Simulation summary

Crystal & Symmetry & Case & Functional & Remark & Result \\
\hline
TaSn$_{2}$AlO$_{6}$ & R3 & - & hybrid DFT (HSE06) & - & volume 17 Å³ per atom \\
MgBiI$_{2}$ & R-3m & spin polarization neglected & rev-vdW-DF2 & - & density 5.59 g/cm³ \\
Al$_{3}$AsSe$_{3}$ & Cm & - & hybrid DFT (HSE06) & - & computed least direct gap 1.98 eV \\
HfF4 & P42/m & - & DFT (r2SCAN) & without LO-TO splitting & highest zone-center phonon 643 cm⁻¹ \\